Calculated properties

DFT-r2SCAN predicts that HfK<sub>2</sub>H<sub>6</sub> in P-62m, No. 189 (+1.5% biaxial strain in the (0001) plane) has a lowest optical phonon at the zone centre (negative if imaginary) of 81.90 cm⁻¹, a mean electronic relative permittivity of 3.488, a long-wavelength refractive index (mean over directions) of 1.868 and a birefringence (extraordinary less ordinary index) of 0.175.
DFT-HSE06 gives LiTa<sub>2</sub> in P2<sub>1</sub>/m, No. 11 a theoretical band gap of 0.00 eV.
PET-OMat-S (machine-learned potential) predicts that Al<sub>3</sub>CuRu<sub>2</sub> in Cmmm, No. 65 has a bulk modulus of 169 GPa.
PBEsol+D3(BJ)-ATM gives SnMgF<sub>6</sub> in Fm-3m, No. 225 (remark: doubtful) a hole mass (harmonic mean over directions) of 2.775 m_e.
rVV10 gives AsSb<sub>3</sub>Se<sub>3</sub>Te<sub>3</sub> in Pm, No. 6 a shear modulus (Hill average) of 19.16 GPa, a Young's modulus (Hill average) of 47.79 GPa and a Poisson's ratio (Hill average) of 0.247.
DFT-PBEsol predicts that SrMgNBr in R-3m has a volume of 19.1 Å³/atom.
DFT (LDA) predicts that PtTaSi in P6<sub>3</sub>mc, No. 186 has a density of states within about 0.2 eV of the Fermi level of 0.591 states/eV per atom.
DFT-PBEsol predicts that LaCaNi4In2 in P-6m2 (remark: without LO-TO splitting) has a highest zone-center phonon of 232 cm-1.
DFT-HSE06 predicts that CuCdBa<sub>2</sub> in R3m, No. 160 (on the lattice of Ba2AgCu) has a lowest optical phonon at the zone centre (negative if imaginary) of 43.72 cm⁻¹.
DFT-r2SCAN predicts that Na3LuI6 in R3 has a theoretical smallest direct gap of 4.159 eV.
vdW-DF3-opt1 gives delta-SnAu in P6<sub>3</sub>/mmc, No. 194 (remark: without LO-TO splitting) a highest zone-center phonon of 152 cm-1.
SevenNet-l3i5 (machine-learned potential) gives anti-CdI2-type Ti<sub>2</sub>O (-1% uniaxial strain along [1-100]) a volume of 12.3 Å³/atom.
SevenNet-l3i5 (machine-learned potential) predicts that CdAg<sub>5</sub>Sr in I-4m2, No. 119 (remark: without LO-TO splitting) has a highest zone-center phonon of 168 cm-1.
DFT-PBEsol predicts that Au<sub>2</sub>Cr in P6<sub>3</sub>/mmc, No. 194 (remark: not the ground state) has a density of 15.03 g/cm³, a mean distance to the nearest neighbour of 2.735 Å, a lattice constant a of 2.912 Å, a lattice constant c of 13.42 Å and a mean distance from the Au site to its 12 nearest neighbours of 2.871 Å.
r2SCAN+D3(BJ)-ATM gives LaZrBiO6 in P312, no. 149 (remark: without LO-TO splitting) a highest zone-center phonon of 629 cm-1.
DFT-PBEsol predicts that wurtzite ZnSe (+2% biaxial strain in the (11-20) plane, other dimensions held) has an energy relative to the unstrained cell of 7.621 meV/atom and a mean in-plane stress, positive in tension of 2.797 GPa.
r2SCAN+D3(BJ) gives ordered PtSe<sub>1.2</sub>Te<sub>0.8</sub> in P3m1, No. 156 a lowest optical phonon at the zone centre (negative if imaginary) of 22.00 cm⁻¹.
DFT-PBEsol predicts that Zn<sub>3</sub>Be<sub>3</sub>S<sub>4</sub>Te<sub>2</sub> in P3m1, No. 156 (remark: doubtful) has a lattice thermal conductivity along the c axis at 300 K of 12.34 W/(m K).
DFT-PBEsol gives Cu<sub>4</sub>FeS<sub>4</sub> in I-42m, No. 121 a lowest optical phonon at the zone centre (negative if imaginary) of 83.64 cm⁻¹.
TASK gives AlAsO4 in P3121 (+1.5% biaxial strain in the (0001) plane, other dimensions held) a theoretical smallest direct gap of 6.601 eV.
DFT-HSE06 predicts that V<sub>2</sub>CGe MAX phase (+3.38% shear strain between [1-100] and [11-20]) has a density of states within about 0.2 eV of the Fermi level of 0.403 states/eV per atom.
optPBE-vdW predicts that ordered Hg<sub>0.5</sub>Cd<sub>0.5</sub>Se<sub>0.25</sub>Te<sub>0.75</sub> in Fmm2, No. 42 has a formation energy of -0.27 eV/atom.
optB88-vdW gives PtSnZr<sub>2</sub>S<sub>8</sub> in P3m1, No. 156 (remark: doubtful: it includes the strain energy of another functional's geometry) a formation energy of -1.15 eV/atom.
PBEsol+DMFT predicts that Ga<sub>4</sub>V<sub>2</sub>Zn in I4/mmm, No. 139 has a largest lasting moment of a d shell in the paramagnet of 0.502 μB, a largest instantaneous moment of a d shell of 1.965 μB and a mass enhancement of the quasiparticles of 1.506.
GFN1-xTB (tight binding) gives ordered AgBr<sub>0.2</sub>I<sub>0.8</sub> in I4/mmm, No. 139 (+1% biaxial strain in the (110) plane) a theoretical smallest direct gap of 2.677 eV.
DFT-HSE06 predicts that ordered Sc<sub>0.4</sub>In<sub>0.2</sub>Ga<sub>0.4</sub>N in I4mm, No. 107 has a theoretical band gap of 1.72 eV.
HSE12s predicts that ZnCdSrSi<sub>2</sub> in I-4m2, No. 119 has a volume of 21.1 Å³/atom.
DFT-r2SCAN gives Sr3Ca3Pt3Ag2Au in C2 (+1.2% biaxial strain in the (100) plane) a lowest optical phonon at the zone centre (negative if imaginary) of 51.20 cm⁻¹.
DFT-r2SCAN predicts that GaB<sub>2</sub>NAs<sub>2</sub> in P3m1, No. 156 has a lowest optical phonon at the zone centre (negative if imaginary) of 111.0 cm⁻¹, a mean lattice thermal conductivity at 300 K of 119.1 W/(m K), a lattice thermal conductivity across the c axis at 300 K of 136.5 W/(m K), a lattice thermal conductivity along the c axis at 300 K of 84.33 W/(m K) and a mean lattice thermal conductivity at 300 K with a single isotope of each element of 132.8 W/(m K).
DFT-HSE06 gives Zn3AsClI2 in Pm a theoretical band gap of 2.09 eV.
DFT-r2SCAN predicts that AlAg<sub>5</sub> in P4/mmm, No. 123 (+0.75% uniaxial strain along [100]) has a density of states within about 0.2 eV of the Fermi level of 0.273 states/eV per atom, an energy relative to the unstrained cell of 0.364 meV/atom and a uniaxial stress, positive in tension of 0.626 GPa.
DFT-r2SCAN predicts that FeLiSeS in I2<sub>1</sub>2<sub>1</sub>2<sub>1</sub>, No. 24 (remark: not the ground state; doubtful) has a formation energy of -0.52 eV/atom.